Calculations on Zr4TaWAu2 in P4/mmm (1 + 1 superlattice) with rev-vdW-DF2 yield a volume per atom of 19.4 Å³ per atom.
With HSE06, we obtain for SrCaVO<sub>3</sub> in P2/c (2/2 SL) (remark: not the ground state) a volume per atom of 13.3 Å³ per atom.